Calculated properties

formula & space group & system & method & remark & result \\
\hline
TaAg2Pt2 & Cm & - & r2SCAN+SOC & - & heat of formation -0.24 eV atom⁻¹ \\
Y$_{2}$PdGa & #123 & (110) surface plane, 4.9 Å film & r2SCAN+SOC & - & E$_{surf}$ 1.14 J/m² \\
Co2NiCu5 & Pmm2 & - & mTASK & - & density of states within about 0.4 eV of the Fermi energy 0.578 states/eV per atom; spin polarization around the Fermi energy -53.00 %; maximum local spin moment 2.027 μ_B \\
ordered In$_{0.25}$Al$_{0.625}$Ga$_{0.125}$Sb$_{0.25}$As$_{0.75}$ & #42 & - & HSE06 & - & crystal density 4.556 g cm⁻³; mean NN distance 2.520 angstrom; length of lattice vector a 8.336 angstrom; unit cell dimension b 8.341 angstrom; unit-cell edge length c 23.64 angstrom; mean bond length at the Al site for 4-fold coordination 2.529 angstrom \\
Nb$_{4}$VRu & #123 & - & BLYP & - & density of states within about 0.2 eV of the Fermi energy 0.918 states/eV per atom \\
PtNiAgAl$_{3}$ & #156 & - & PBEsol & - & V/N 14.5 Å^3/atom \\
AgCoF$_{4}$ & #65 & - & PBEsol & not the ground state; doubtful: the moment doesn't fit the electron count, so bands are partly filled on this k-mesh & maximum local spin moment 2.880 μ_B \\
Rh$_{5}$Al & #123 & (101) surface plane, 10.6 Å film & HSE06 & doubtful: it includes the strain energy of another functional's geometry & E$_{surf}$ 2.31 J/m² \\
Al$_{6}$AsSb$_{5}$ & #25 & - & r2SCAN & - & length of lattice vector a 4.312 angstrom; unit cell dimension b 12.95 angstrom; unit-cell edge length c 6.079 angstrom \\
InSb2Te4 & - & neutral Te-on-In antisite in a sheet, 28-atom cell, from the pure elements & HSE06 & doubtful: it includes the strain energy of another functional's geometry & defect formation energy 1.23 eV \\
Tl$_{2}$GeF$_{6}$ (thallium hexafluorogermanate) & #225 & point defect $\mathrm{Cl_{F}}$, 1 in 24 & LAK & doubtful: it includes the strain energy of another functional's geometry & energy of substitution 2.19 eV \\
In3Ag5 & Amm2 & - & PET-OMat-S (machine-learned potential) & - & heat of formation -0.03 eV atom⁻¹ \\
PdCu$_{5}$ & #65 & (100) surface plane, 7.3 Å film & HSE06 & - & E$_{vac}$ − E$_{F}$ 4.50 eV \\
ordered Mg$_{0.5}$Zn$_{0.5}$S & #156 & (11$\bar{2}$0) surface plane, 5.8 Å film & HSE06 & - & calculated band-gap energy 4.10 eV \\
SrCa$_{2}$N$_{2}$ & #164 & - & PBEsol+D3 & - & harmonic mean of the directional hole effective masses 1.412 m₀ \\
ordered Cd$_{0.6}$Zn$_{0.4}$S$_{0.2}$Se$_{0.8}$ & #160 & - & Stillinger-Weber (force field) & - & V/N 25.0 Å^3/atom \\
BaRhPt$_{2}$Ga$_{4}$ & #166 & (10$\bar{1}$0) surface plane, 6.1 Å film & r2SCAN & - & E$_{surf}$ 1.16 J/m² \\
BaLaNO & #26 & - & r2SCAN & - & length of lattice vector a 4.342 angstrom; unit cell dimension b 7.519 angstrom; unit-cell edge length c 5.768 angstrom \\
Fe$_{4}$Ni & #166 & - & MACE-MPA-0 (machine-learned potential) & without LO-TO splitting & ω$_{max}$(Γ) 205 1/cm \\
BaNiGe$_{3}$ & #42 & - & LDA & - & density of states within about 0.4 eV of the Fermi energy 0.378 states/eV per atom \\
CaPd$_{2}$PAs & #107 & (100) surface plane, 4.2 Å film & WC & - & E$_{vac}$ − E$_{F}$ 3.72 eV \\
AuCu$_{4}$Mg$_{4}$ & #139 & - & SevenNet-l3i5 (machine-learned potential) & - & bulk modulus K 79 GPa \\
Nb$_{3}$W$_{4}$Mo$_{4}$ & - & thin (100)-oriented layer, about 14 Å thick (on the ordered crystal's own axes), with Co for the outermost W & r2SCAN & doubtful & magnetic moment 0.34 μB/atom \\
LaLu3W6O24 & P1 & - & r2SCAN & - & heat of formation -2.84 eV atom⁻¹ \\
Sr$_{2}$Rh$_{4}$CuSb$_{3}$ & #115 & point defect $\mathrm{V_{Rh}}$ (q = 0) (site 3 of 3), 30-atom cell & r2SCAN+SOC & - & density of states within about 0.4 eV of the Fermi energy 0.603 states/eV per atom \\
Pd$_{3}$AuP$_{8}$ & #148 & - & r2SCAN & - & length of lattice vector a 8.191 angstrom; unit-cell edge length c 10.06 angstrom \\
W$_{4}$Mn$_{3}$Cr$_{5}$Ge$_{2}$Si$_{2}$ & #42 & - & r2SCAN & - & density of states within about 0.4 eV of the Fermi energy 0.622 states/eV per atom; spin polarization around the Fermi energy 3.02 %; maximum local spin moment 2.795 μ_B; W$_{2}$Mn$_{4}$GeSi–W$_{2}$Cr$_{4}$GeSi mixing energy (P4/mmm endmembers as reference) -5.189 meV atom⁻¹ \\
Ir$_{5}$RhAl$_{6}$ & #65 & (010) surface plane, 19.0 Å film & BLYP & - & calculated band-gap energy 0.00 eV \\
ordered Sn$_{2}$HgS$_{1.5}$Te$_{1.5}$ & #6 & - & HSE06 & - & strong optical absorption onset E$_{onset}$ at 10 μm⁻¹ 1.587 eV; reflectivity R(λ = 589 nm) 47.86 %; real refractive index (589 nm) 4.456; optical extinction coefficient at a wavelength of 589 nm 2.103; real refractive index (193 nm) 1.321; optical extinction coefficient at a wavelength of 193 nm 1.792 \\
Ca3Pd2In3Ge & P31m & neutral Ca interstitial, 27-atom cell & r2SCAN+rVV10 & - & density of states within about 0.4 eV of the Fermi energy 0.399 states/eV per atom \\
wurtzite cadmium(II) telluride & #186 & point defect $\mathrm{Ge_{Te}}$, 25% Ge & r2SCAN & - & length of lattice vector a 4.498 angstrom; unit-cell edge length c 7.717 angstrom; ΔV/V (per-atom volumes) -4.171 % \\
ordered Cs$_{0.5}$K$_{0.5}$InF$_{3}$ & #146 & - & HSE06 & - & KInF$_{3}$–CsInF$_{3}$ mixing energy (R$\bar{3}$ endmembers as reference) 8.051 meV atom⁻¹ \\